DFT results

cubic perovskite TiCaO3 | PBEsol | lowest optical-branch frequency at the BZ center (negative for an imaginary mode) -138.6 cm-1 | ⟨ε∞⟩ 6.336 | polarization-averaged long-wavelength refractive index 2.517 | birefringence Δn (ne − no) 0.000 [expt.: TiCaO3 (Pnma): electronic permittivity 6 (square of refractive index); TiCaO3 (perovskite, Pnma): refractive index 2.4 (at 589 nm, mean index, synthetic); TiCaO3 (perovskite, orthorhombic, Pnma): size of the birefringence 0.002 (single crystal, at 589 nm)]
Sr2PtSeO6 in C2/m, on the lattice of Sr2PtTeO6 | PBEsol | lowest optical-branch frequency at the BZ center (negative for an imaginary mode) 76.13 cm-1 | ⟨ε∞⟩ 4.011 | polarization-averaged long-wavelength refractive index 2.003
WMg6SO12 in R-3 | PET-OMAD-S (machine-learned potential) | lowest optical-branch frequency at the BZ center (negative for an imaginary mode) 147.2 cm-1
Ti2YLaO6 in P-3m1 | MACE-MPA-0 (machine-learned potential) | lowest optical-branch frequency at the BZ center (negative for an imaginary mode) 60.44 cm-1
GeC in P3m1, -4.5% biaxial strain in the (0001) plane | PBEsol | lowest optical-branch frequency at the BZ center (negative for an imaginary mode) 56.47 cm-1 | ⟨ε∞⟩ 7.744 | polarization-averaged long-wavelength refractive index 2.783 | birefringence Δn (ne − no) 0.174
Cd3ZnSe4 in Pm | LDA | lowest optical-branch frequency at the BZ center (negative for an imaginary mode) 30.47 cm-1
chalcopyrite SnBeAs2, +1% uniaxial strain along [110], other dimensions held | PET-OMAD-S+D3(BJ) (machine-learned potential) | lowest optical-branch frequency at the BZ center (negative for an imaginary mode) 71.18 cm-1
In2AlSb3 in P3m1, on the lattice of Ga2AlSb3 | PBE | lowest optical-branch frequency at the BZ center (negative for an imaginary mode) 13.74 cm-1